First-principles data

CrTiNbSe4 (Cm) was studied in r2SCAN, where its volume equals 20 Å³/atom.